VAu5Ag2 [I4/mmm]
functional: r2SCAN+rVV10
mean density of states in a window of roughly ±0.2 eV centred on EF: 0.492 states/eV per atom
spin polarisation of the electronic states near the Fermi level: 38.15 %
largest local magnetic moment (spin contribution): 2.514 μB
μ_orb of the most magnetic element: 0.039 μB

PdNiSn2 [P4mm], (001)-plane biaxial strain: +3%
functional: PBEsol
mean density of states in a window of roughly ±0.2 eV centred on EF: 0.413 states/eV per atom
average vF: 5.632 10⁵ m/s
strain energy Es: 19.12 meV per atom
mean in-plane stress σ∥ (positive = tensile): 5.519 GPa

MnPd3Co3Pt [P4mm], constrained to the MnFe3Co3Pt lattice
functional: optB88-vdW
mean density of states in a window of roughly ±0.2 eV centred on EF: 1.137 states/eV per atom
spin polarisation of the electronic states near the Fermi level: -17.81 %
largest local magnetic moment (spin contribution): 3.009 μB

Tl3GaAlSb5 [Imm2]
functional: HSE06
mean density of states in a window of roughly ±0.2 eV centred on EF: 0.022 states/eV per atom

UPdZn4 [F-43m]
functional: vdW-DF-cx
mean density of states in a window of roughly ±0.2 eV centred on EF: 1.489 states/eV per atom
spin polarisation of the electronic states near the Fermi level: 58.47 %
largest local magnetic moment (spin contribution): 2.505 μB

Nb2V2B3 [C2/m]
functional: HSE06
mean density of states in a window of roughly ±0.2 eV centred on EF: 0.284 states/eV per atom
modulus of rigidity (Hill average): 142.2 GPa
E_Hill: 346.9 GPa
ν_VRH: 0.220
longitudinal sound velocity vl (polycrystalline): 7.934 km s⁻¹
shear sound speed (polycrystalline): 4.754 km s⁻¹

V2RhCo [P4/mmm]
functional: r2SCAN
mean density of states in a window of roughly ±0.2 eV centred on EF: 1.102 states/eV per atom
average vF: 3.333 10⁵ m/s

Pt2Si [P-62m]
functional: PBEsol
mean density of states in a window of roughly ±0.2 eV centred on EF: 0.203 states/eV per atom

V2MoO6 [P-31m]
functional: PBEsol
mean density of states in a window of roughly ±0.2 eV centred on EF: 0.466 states/eV per atom
spin polarisation of the electronic states near the Fermi level: 36.79 %
largest local magnetic moment (spin contribution): 1.287 μB

SnTe2 [P63mc], +1.5% uniaxial strain along [0001]
functional: rMS-RPBEl
mean density of states in a window of roughly ±0.2 eV centred on EF: 0.438 states/eV per atom

ScSiSe3 [Cmc2_1], constrained to the ScGeSe3 lattice
functional: LDA
mean density of states in a window of roughly ±0.2 eV centred on EF: 0.235 states/eV per atom

CuFe2CoNi [P4mm]
functional: PBEsol
mean density of states in a window of roughly ±0.2 eV centred on EF: 0.950 states/eV per atom
spin polarisation of the electronic states near the Fermi level: -23.56 %
largest local magnetic moment (spin contribution): 2.553 μB

Mg3PdGa2Al3 [P-62m]
functional: LDA
remark: doubtful
mean density of states in a window of roughly ±0.2 eV centred on EF: 0.340 states/eV per atom

UPdSb2 [P4/nmm]
functional: MS0
remark: not the ground state
mean density of states in a window of roughly ±0.2 eV centred on EF: 0.843 states/eV per atom
spin polarisation of the electronic states near the Fermi level: 40.01 %
largest local magnetic moment (spin contribution): 2.054 μB

TaMn2Ga [P4/mmm], (001) plane strained biaxially by +3.6%, remaining dimensions unchanged
functional: PBEsol
mean density of states in a window of roughly ±0.2 eV centred on EF: 0.721 states/eV per atom
average vF: 2.250 10⁵ m/s
spin polarisation of the electronic states near the Fermi level: -68.61 %
largest local magnetic moment (spin contribution): 1.335 μB
magnetocrystalline anisotropy energy E_MCA (positive favors an easy axis): 0.336 meV per atom
magnetocrystalline anisotropy constant K (K > 0 for an easy axis): 3.838 MJ/m³

Zr2S3Se [Fmm2]
functional: vdW-DF
mean density of states in a window of roughly ±0.2 eV centred on EF: 0.416 states/eV per atom